crystal & case & method & remark & Mo 3d5/2 binding energy (referenced to the Fermi level, calibrated to one measured line) [eV] & ΔBE(Mo 3d5/2) vs. the substrate peak [eV] \\
\hline
Mo(110) (clean surface) & surface Mo atom (bonded to 10 Mo, and to O, Cl and Mo of the adsorbate; 0.2 Å above the adsorbate-free surface's top heavy atom) beside reacted MoO2Cl2 (split into ClMo (on Mo), 2 × O (on Mo) and Cl (on Mo)), coverage 0.89 × 10¹⁴ cm⁻² & PBEsol ΔSCF on r2SCAN+rVV10 geometries & its lab check passed, but had no case like this; other products may be lower & 227.94 & 0.05 \\